Simulation summary

formula, symmetry, case, method, remark, result
BaCo2As2(101) slab, I4/mmm, d_slab = 11.1 Å, PBEsol, -, density of states within about 0.2 eV of the Fermi level 0.805 states/eV per atom; spin polarisation near the Fermi level -14.25 %; largest spin moment on one atom 0.262 μB
GaAl2N2As(100) slab, I-4m2, d_slab = 8.4 Å, LDA, -, work function 3.95 eV
PdPtCl4, -, sheet, LDA, doubtful: it includes the strain energy of another functional's geometry, energy of formation -0.53 eV per atom
SnReS4, P-6m2, "selenium replacing sulfur (next to 3 Re), substitution level 1/16", PBE+D3(BJ), -, substitution energy 0.16 eV